When VCr₄Mo₂ in R3̄m, #166 is calculated with MACE-MPA-0 (machine-learned potential), the lowest optical phonon at the zone centre (negative if imaginary) is 173.2 cm⁻¹.
When Co2NiO3 in P-3m1 is calculated with SevenNet-l3i5 (machine-learned potential) (remark: not the ground state; doubtful: it relaxed to a cell whose proportions differ from the given one's by over 8%), the lowest optical phonon at the zone centre (negative if imaginary) is 85.84 cm⁻¹.
When HfZrV₆Ge₄ in Amm2, #38 is calculated with PET-OMat-S (machine-learned potential), the lowest optical phonon at the zone centre (negative if imaginary) is 93.04 cm⁻¹.
We ran MACE-MPA-0 (machine-learned potential) on LiH₃N₃C₃Se₃Cl in R3m, #160 (remark: doubtful: it relaxed to a cell whose proportions differ from the given one's by over 8%) and found that its lowest optical phonon at the zone centre (negative if imaginary) is -68.26 cm⁻¹.
When C₄F₁₂O₅Sb₂ in C2/c, #15 (P = 4 GPa) is calculated with HSE06+D3(BJ), the lowest optical phonon at the zone centre (negative if imaginary) is 38.61 cm⁻¹.
When Nb₄Pb₃ in I4/mmm, #139 is calculated with PET-OMat-S (machine-learned potential), the lowest optical phonon at the zone centre (negative if imaginary) is 39.14 cm⁻¹.
When C₁₆H₃₀Si₂ in P1̄, #2 (P = 2 GPa) is calculated with rVV10, the lowest optical phonon at the zone centre (negative if imaginary) is 71.39 cm⁻¹.
When PbCd₄Se₅ in I4/mmm, #139 is calculated with PET-MAD-S 1.6 (machine-learned potential), the lowest optical phonon at the zone centre (negative if imaginary) is 30.13 cm⁻¹.
We ran PET-OMat-S (machine-learned potential) on Ge₆Si₃C in I4̄m2, #119 and found that its lowest optical phonon at the zone centre (negative if imaginary) is 70.07 cm⁻¹.
When Ga₂AlAs₃ in C222, #21 is calculated with GAM, the lowest optical phonon at the zone centre (negative if imaginary) is 78.86 cm⁻¹.
We ran PET-OMat-S (machine-learned potential) on Ga₇P₂Bi₂Sb₃ in R3m, #160 and found that its lowest optical phonon at the zone centre (negative if imaginary) is 23.34 cm⁻¹.
When yttrium aluminum garnet in Ia3̄d, #230 (at the lattice parameters of Y₃Fe₅O₁₂) is calculated with DFT-r2SCAN, the lowest optical phonon at the zone centre (negative if imaginary) is 83.29 cm⁻¹.
When HfNbMoS₆ in R3, #146 is calculated with r2SCAN+rVV10 (remark: not the ground state; doubtful), the lowest optical phonon at the zone centre (negative if imaginary) is -29.86 cm⁻¹.
When Ge₆SSe₂Te₃ in C2/m, #12 is calculated with PET-OMat-S (machine-learned potential), the lowest optical phonon at the zone centre (negative if imaginary) is -109.1 cm⁻¹.
We ran MACE-MPA-0 (machine-learned potential) on Sc₂TiSbO₆ in R3, #146 and found that its lowest optical phonon at the zone centre (negative if imaginary) is 94.23 cm⁻¹.
When Sc₂Cu₂Al₂InSn in Cmmm, #65 is calculated with PET-MAD-S 1.6 (machine-learned potential), the lowest optical phonon at the zone centre (negative if imaginary) is 68.09 cm⁻¹.